Relaxed structures from a DFT study of SiF adsorbed on Si-terminated tetragonal WSi2(112) precovered with 16.9 Si per nm²

They can include metastable forms and reference structures, such as a clean host or a free molecule. Learned potentials proposed many of the starting structures, and made any amorphous part.

A slab (FSi82W24), relaxed in rev-vdW-DF2 with the first 48 atoms held:
107
Lattice="12.8777 0 0 -3.2607 9.6582 0 0 0 25" pbc="T T F"
Si 3.079 3.092 6
Si 9.518 3.092 6
Si -0.154 6.311 6
Si 6.285 6.311 6
Si 3.051 9.531 6
Si 9.49 9.531 6
Si 5.51 2.3 6.67
Si 11.949 2.3 6.67
Si 2.276 5.519 6.67
Si 8.715 5.519 6.67
Si -0.957 8.739 6.67
Si 5.482 8.739 6.67
W 1.479 1.485 7.322
W 7.918 1.485 7.322
W 4.685 4.705 7.322
W 11.124 4.705 7.322
W 1.451 7.924 7.322
W 7.89 7.924 7.322
Si 3.887 0.671 7.973
Si 10.326 0.671 7.973
Si 0.654 3.89 7.973
Si 7.093 3.89 7.973
Si 3.86 7.109 7.973
Si 10.299 7.109 7.973
Si 3.085 3.098 8.643
Si 9.524 3.098 8.643
Si -0.148 6.317 8.643
Si 6.29 6.317 8.643
Si 3.057 9.537 8.643
Si 9.496 9.537 8.643
W 5.493 2.283 9.294
W 11.932 2.283 9.294
W 2.26 5.503 9.294
W 8.699 5.503 9.294
W -0.973 8.722 9.294
W 5.465 8.722 9.294
Si 1.462 1.468 9.946
Si 7.901 1.468 9.946
Si 4.668 4.688 9.946
Si 11.107 4.688 9.946
Si 1.435 7.907 9.946
Si 7.874 7.907 9.946
Si 3.893 0.676 10.616
Si 10.332 0.676 10.616
Si 0.66 3.896 10.616
Si 7.099 3.896 10.616
Si 3.866 7.115 10.616
Si 10.304 7.115 10.616
W 3.093 3.099 11.325
W 9.526 3.072 11.302
W -0.184 6.321 11.276
W 6.299 6.323 11.314
W 3.046 9.517 11.296
W 9.474 9.531 11.306
Si 11.909 2.268 11.948
Si 2.269 5.488 11.935
Si 8.703 5.492 11.934
Si 5.465 8.734 11.933
Si -0.994 8.753 11.907
Si 5.52 2.262 12.021
Si 11.123 4.708 12.404
Si 4.682 4.755 12.535
Si 1.461 1.509 12.637
Si 1.432 7.917 12.627
Si 7.926 7.912 12.567
Si 7.837 1.435 12.767
W 3.807 0.651 13.221
W 0.601 3.948 13.198
W 7.209 3.929 13.245
W 3.838 7.14 13.23
W 10.336 7.104 13.31
W 10.358 0.591 13.361
Si -0.148 6.322 13.792
Si 9.572 3.019 13.889
Si 3.407 3.078 13.885
Si 6.235 6.279 13.91
Si 2.875 9.468 13.905
Si 9.527 9.53 13.852
Si -0.416 2.098 14.642
Si 8.582 5.728 14.618
Si 2.032 5.937 14.625
Si 5.059 9.236 14.616
Si -0.646 8.516 14.689
Si 11.307 4.535 14.781
Si 5.384 4.008 15.018
Si 7.43 8.206 15.245
Si 2.679 1.295 15.513
Si 1.715 3.482 15.545
Si 4.44 6.257 15.61
Si 7.83 3.001 15.695
Si 9.826 7.835 15.825
Si 4.832 0.432 15.896
Si 9.922 1.547 15.955
Si 8.256 5.036 16.873
Si 1.076 6.128 16.88
Si 0.284 8.36 16.913
Si 8.297 0.082 16.971
Si 12.069 2.174 16.992
Si -0.801 4.671 17.005
Si 3.066 4.823 16.991
Si 5.839 7.511 17.028
Si -1.857 9.594 17.033
Si 6.425 1.686 17.085
Si 5.294 3.851 17.429
Si 10.249 6.043 17.477
Si 6.576 5.664 18.43
F 10.257 6.698 18.969

A slab (FSi82W24), relaxed in rev-vdW-DF2 with the first 48 atoms held:
107
Lattice="12.8777 0 0 -3.2607 9.6582 0 0 0 25" pbc="T T F"
Si 3.079 3.092 6
Si 9.518 3.092 6
Si -0.154 6.311 6
Si 6.285 6.311 6
Si 3.051 9.531 6
Si 9.49 9.531 6
Si 5.51 2.3 6.67
Si 11.949 2.3 6.67
Si 2.276 5.519 6.67
Si 8.715 5.519 6.67
Si -0.957 8.739 6.67
Si 5.482 8.739 6.67
W 1.479 1.485 7.322
W 7.918 1.485 7.322
W 4.685 4.705 7.322
W 11.124 4.705 7.322
W 1.451 7.924 7.322
W 7.89 7.924 7.322
Si 3.887 0.671 7.973
Si 10.326 0.671 7.973
Si 0.654 3.89 7.973
Si 7.093 3.89 7.973
Si 3.86 7.109 7.973
Si 10.299 7.109 7.973
Si 3.085 3.098 8.643
Si 9.524 3.098 8.643
Si -0.148 6.317 8.643
Si 6.29 6.317 8.643
Si 3.057 9.537 8.643
Si 9.496 9.537 8.643
W 5.493 2.283 9.294
W 11.932 2.283 9.294
W 2.26 5.503 9.294
W 8.699 5.503 9.294
W -0.973 8.722 9.294
W 5.465 8.722 9.294
Si 1.462 1.468 9.946
Si 7.901 1.468 9.946
Si 4.668 4.688 9.946
Si 11.107 4.688 9.946
Si 1.435 7.907 9.946
Si 7.874 7.907 9.946
Si 3.893 0.676 10.616
Si 10.332 0.676 10.616
Si 0.66 3.896 10.616
Si 7.099 3.896 10.616
Si 3.866 7.115 10.616
Si 10.304 7.115 10.616
W 3.089 3.1 11.29
W 9.539 3.065 11.32
W -0.173 6.317 11.272
W 6.282 6.325 11.279
W 3.035 9.528 11.302
W 9.471 9.519 11.329
Si 11.93 2.276 11.947
Si 2.267 5.519 11.93
Si 8.713 5.487 11.912
Si -1.008 8.742 11.902
Si 5.463 8.755 11.937
Si 5.504 2.272 12.01
Si 11.182 4.654 12.536
Si 4.664 4.765 12.509
Si 1.448 1.487 12.624
Si 1.416 7.932 12.618
Si 7.863 7.929 12.643
Si 7.834 1.463 12.775
W 3.771 0.679 13.24
W 0.708 3.913 13.159
W 7.151 3.932 13.2
W 3.82 7.19 13.235
W 10.386 7.036 13.286
W 10.359 0.644 13.407
Si 3.3 3.122 13.808
Si -0.129 6.203 13.784
Si 6.161 6.277 13.831
Si 9.55 3.112 13.885
Si 2.874 9.535 13.91
Si 9.515 9.485 13.942
Si 8.34 5.998 14.466
Si -0.462 2.118 14.589
Si -0.511 8.425 14.578
Si 5.064 9.232 14.614
Si 2.069 6.123 14.736
Si 5.347 4.029 14.974
Si 10.683 5.061 15.092
Si 2.565 1.319 15.512
Si 1.759 3.623 15.624
Si 4.578 6.459 15.618
Si 7.809 3.261 15.676
Si 9.834 7.752 15.722
Si 7.737 8.975 15.786
Si 4.826 0.686 15.864
Si 9.721 1.679 15.917
Si -0.276 4.621 16.49
Si 8.701 5.316 16.67
Si 0.468 8.457 16.808
Si 11.684 2.538 16.905
Si -1.72 9.291 16.929
Si 8.228 0.136 16.976
Si 3.272 4.973 16.967
Si 6.074 7.655 17
Si 6.465 1.854 17.067
Si 1.278 6.294 17.087
Si 5.527 4.07 17.414
Si 12.272 0.427 17.576
Si 7.002 5.821 18.333
F 8.513 9.623 19.053

A slab (Si81W24), relaxed in rev-vdW-DF2 with the first 48 atoms held:
105
Lattice="12.8777 0 0 -3.2607 9.6582 0 0 0 25" pbc="T T F"
Si 3.079 3.092 6
Si 9.518 3.092 6
Si -0.154 6.311 6
Si 6.285 6.311 6
Si 3.051 9.531 6
Si 9.49 9.531 6
Si 5.51 2.3 6.67
Si 11.949 2.3 6.67
Si 2.276 5.519 6.67
Si 8.715 5.519 6.67
Si -0.957 8.739 6.67
Si 5.482 8.739 6.67
W 1.479 1.485 7.322
W 7.918 1.485 7.322
W 4.685 4.705 7.322
W 11.124 4.705 7.322
W 1.451 7.924 7.322
W 7.89 7.924 7.322
Si 3.887 0.671 7.973
Si 10.326 0.671 7.973
Si 0.654 3.89 7.973
Si 7.093 3.89 7.973
Si 3.86 7.109 7.973
Si 10.299 7.109 7.973
Si 3.085 3.098 8.643
Si 9.524 3.098 8.643
Si -0.148 6.317 8.643
Si 6.29 6.317 8.643
Si 3.057 9.537 8.643
Si 9.496 9.537 8.643
W 5.493 2.283 9.294
W 11.932 2.283 9.294
W 2.26 5.503 9.294
W 8.699 5.503 9.294
W -0.973 8.722 9.294
W 5.465 8.722 9.294
Si 1.462 1.468 9.946
Si 7.901 1.468 9.946
Si 4.668 4.688 9.946
Si 11.107 4.688 9.946
Si 1.435 7.907 9.946
Si 7.874 7.907 9.946
Si 3.893 0.676 10.616
Si 10.332 0.676 10.616
Si 0.66 3.896 10.616
Si 7.099 3.896 10.616
Si 3.866 7.115 10.616
Si 10.304 7.115 10.616
W 3.092 3.102 11.32
W 9.521 3.068 11.286
W -0.166 6.316 11.273
W 6.297 6.321 11.322
W 3.042 9.523 11.291
W 9.473 9.539 11.315
Si 11.913 2.272 11.945
Si 2.273 5.495 11.944
Si 8.704 5.489 11.925
Si 5.458 8.732 11.93
Si -0.991 8.753 11.905
Si 5.511 2.269 12.03
Si 11.117 4.71 12.397
Si 1.46 1.51 12.642
Si 4.677 4.76 12.553
Si 1.439 7.912 12.629
Si 7.931 7.909 12.552
Si 7.819 1.444 12.774
W 3.798 0.654 13.232
W 0.61 3.949 13.209
W 3.846 7.144 13.237
W 10.366 7.071 13.224
W 10.336 0.605 13.323
W 7.203 3.945 13.276
Si -0.141 6.312 13.806
Si 9.565 3.012 13.858
Si 3.371 3.085 13.887
Si 6.298 6.302 13.927
Si 2.864 9.47 13.905
Si 9.49 9.554 13.902
Si -0.448 2.127 14.64
Si 8.754 5.66 14.581
Si 5.048 9.239 14.607
Si 2.022 5.914 14.673
Si -0.66 8.508 14.668
Si 11.309 4.515 14.78
Si 5.354 4.056 15.052
Si 7.407 8.273 15.145
Si 2.652 1.282 15.524
Si 1.686 3.475 15.582
Si 4.424 6.288 15.617
Si 7.883 3.084 15.726
Si 9.742 7.903 15.665
Si 4.825 0.419 15.907
Si 9.928 1.534 15.902
Si 8.844 5.034 16.839
Si 0.759 5.997 16.914
Si 0.271 8.305 16.883
Si 8.321 0.096 16.959
Si 11.965 2.277 16.974
Si 2.94 4.919 17.022
Si 5.935 7.533 16.973
Si -1.858 9.471 17.01
Si 6.457 1.702 17.058
Si -1.427 4.712 17.108
Si 5.36 3.846 17.458
Si 6.904 5.63 18.122
